Simulation summary

Compound; Symmetry; System; Functional; Result
scandium chloride ScCl; R-3m; isolated sheet, 3L; r²SCAN+D3(BJ); "mean distance to the nearest neighbour 2.569 Å; height between the outermost atoms 23.28 Å; mean spacing of the layers 8.778 Å"
Mg7In2Ga2 intermetallic; C2/m; (100) surface plane, t_film = 10.3 Å; DFT-PBEsol; "mean distance to the nearest neighbour 2.817 Å; distance between the film's outermost nuclei 8.950 Å; shortest distance between two atoms 2.703 Å"
gadolinium niobium oxide GdNbO4; C2/c; (010) surface plane, t_film = 11.0 Å; DFT-PBEsol; "mean distance to the nearest neighbour 1.931 Å; distance between the film's outermost nuclei 10.17 Å; shortest distance between two atoms 1.831 Å"
NbCo3 intermetallic; -; (0001)-oriented slab, ~14 Å thick, outermost Co replaced by Ir; DFT-PBEsol; "mean distance to the nearest neighbour 2.478 Å; height between the outermost atoms 12.53 Å"
lanthanum gallium antimonide La6GaSb2; -; (10-10)-oriented slab, thickness ≈ 15 Å, indices referred to the ordered cell, Y substituted for the outermost La; DFT-PBEsol; "mean distance to the nearest neighbour 3.127 Å; height between the outermost atoms 12.44 Å; distance from a replaced site to the nearest atom of the rest of the film 3.034 Å"
Ni3Cu4 intermetallic; C2/m; (001) surface plane, t_film = 15.6 Å; DFT-r2SCAN; "mean distance to the nearest neighbour 2.388 Å; distance between the film's outermost nuclei 14.99 Å; shortest distance between two atoms 2.344 Å"
Ru4RhNi intermetallic; P3m1; (11-20) surface plane, t_film = 8.0 Å; DFT-r2SCAN; "mean distance to the nearest neighbour 2.512 Å; distance between the film's outermost nuclei 6.604 Å; shortest distance between two atoms 2.362 Å"
magnesium cadmium zinc selenide Mg2CdZnSe4; Cm; (010) surface plane, t_film = 8.3 Å; DFT-HSE06; "mean distance to the nearest neighbour 2.490 Å; distance between the film's outermost nuclei 6.973 Å; shortest distance between two atoms 2.383 Å"
Hg2Zn3Se3Te2; Cm; (010) surface plane, t_film = 8.5 Å; DFT-HSE06; "mean distance to the nearest neighbour 2.506 Å; distance between the film's outermost nuclei 7.249 Å; shortest distance between two atoms 2.406 Å"
AgCu5Zn4 intermetallic; P4/mmm; (101) surface plane, t_film = 11.4 Å; DFT-r2SCAN; "mean distance to the nearest neighbour 2.500 Å; distance between the film's outermost nuclei 10.79 Å; shortest distance between two atoms 2.403 Å"
lanthanum zinc arsenide LaZnAs2; -; (100)-oriented slab, thickness ≈ 8 Å, indices referred to the ordered cell, Ag substituted for the outermost Zn; DFT-PBEsol; "mean distance to the nearest neighbour 2.619 Å; height between the outermost atoms 7.953 Å; distance from a replaced site to the nearest atom of the rest of the film 2.454 Å"
BaSrPt intermetallic; F-43m; (110) surface plane, t_film = 10.5 Å; DFT-r2SCAN; "mean distance to the nearest neighbour 3.101 Å; distance between the film's outermost nuclei 8.330 Å; shortest distance between two atoms 3.002 Å"
Hf2Ga2Al; Fdd2; (100) surface, 11.6 Å film; DFT-r2SCAN; "mean distance to the nearest neighbour 2.644 Å; distance between the film's outermost nuclei 10.83 Å; shortest distance between two atoms 2.513 Å"
NbCo2Ni intermetallic; R-3m; (0001) surface plane, t_film = 6.2 Å; DFT-PBEsol; "mean distance to the nearest neighbour 2.512 Å; distance between the film's outermost nuclei 4.190 Å; shortest distance between two atoms 2.503 Å"
Cd2Hg2SSe3; P3m1; (11-20) surface plane, t_film = 10.7 Å; DFT-r2SCAN; "mean distance to the nearest neighbour 2.576 Å; distance between the film's outermost nuclei 9.093 Å; shortest distance between two atoms 2.442 Å"
ScBi4SbTe9; Cm; isolated sheet, 2L; r²SCAN+D3(BJ); "mean distance to the nearest neighbour 3.000 Å; height between the outermost atoms 18.10 Å; mean spacing of the layers 10.50 Å"